DFT results

crystal  space group  system  method  remark  result
beta-gallium oxide  C2/m  Se-on-O substitution (Se$_{O}$), O site with 3 Ga ligands, mean bond length 1.91 Å, net spin moment 1 μB when the charge is +1 and 0 μB when it is 0  HISS  one charge is never the lowest (negative U); such values missed their lab check  vertical emission energy for radiative electron capture at charge state +1 2.27 eV; vertical optical ionization energy, electron to the conduction band, initial charge state 0 4.45 eV
HZO  Pc  H–C complex (H$_{i}$–C$_{O}$), 2Hf+1Zr-coordinated O site (mean 2.11 Å), net spin polarization 1 μB in the 0 charge state and 0 μB in the -1 charge state, -1 state taken in its metastable configuration  HSE  one charge is never the lowest (negative U); such energies were too low in their lab check  vertical emission energy for radiative electron capture at charge state 0 1.70 eV; vertical optical ionization energy, electron to the conduction band, initial charge state -1 3.95 eV
alpha-quartz silica  -  vacancy–Zr complex (V$_{O}$–Zr$_{Si}$), spin-polarized, total moment 0 μB at charge state +2 and 1 μB at charge state +1, not the lowest-energy structure but a metastable one at charge state +2  HISS  one charge is never the lowest (negative U); such values missed their lab check  vertical emission energy for radiative electron capture at charge state +2 3.50 eV; vertical optical ionization energy, electron to the conduction band, initial charge state +1 8.91 eV; photon energy of vertical emission on hole capture at charge +1, if radiative 0.07 eV; vertical photoionisation energy for hole release from charge state +2 5.48 eV
monoclinic hafnium oxide  P2$_{1}$/c  Si–Nb complex (Si$_{Hf}$–Nb$_{Hf}$), net spin moment: 1 μB for charge +2, 0 μB for charge +1  HISS  the same atoms are lower as another defect; such values missed their lab check  vertical emission energy for radiative electron capture at charge state +2 4.11 eV